DFT results

Calculations on a Cl atom (bonded to 3 Ru of the surface) of reacted AlMeCl2 (split into CH3AlCl (on Ru) and Cl (on Ru)) on pristine Ru(0001) (coverage = 0.99/nm2) with r2SCAN on r2SCAN+rVV10 geometries (remark: other products may be lower) yield a Bader charge on Cl in the ground state of -0.47 e, a Bader charge on core-ionised Cl, counting the hole's positive charge of -0.03 e and a change in adsorbate Bader electron population from the ground state to the core-hole state (overestimates electron transfer) of 0.60.
Calculations on a Cl atom (bonded to C of the surface) of reacted Cl2 (split into CH3Cl (with CH3 from the slab, with no bond to the surface) and Cl (on Si)) on amorphous SiO2 with 4.1 Si-CH3 per nm² (coverage 0.69 per nm²) with r2SCAN on r2SCAN+rVV10 geometries (remark: one small patch, and a learned potential made the glass; other products may be lower) yield a Bader charge on Cl in the ground state of -0.30 e, a Bader charge on core-ionised Cl, counting the hole's positive charge of 0.27 e and a change in adsorbate Bader electron population from the ground state to the core-hole state (overestimates electron transfer) of 0.42.
Calculations on a Cl atom (in Cl2Ge; bonded to Ge) of reacted GeCl4 (split into Cl3Ge (on Ni and Si) and Cl (on Si)) on clean NiSi(010) (Pnma setting, b the shortest axis) (coverage = 0.89/nm2) with r2SCAN on r2SCAN+rVV10 geometries (remark: the thin slab distorts; the surface is metastable, as it has a lower form; other products may be lower; a charge-transfer final state, so the main line may lie higher) yield a Bader charge on core-ionised Cl, counting the hole's positive charge of 0.05 e and a change in adsorbate Bader electron population from the ground state to the core-hole state (overestimates electron transfer) of 0.70.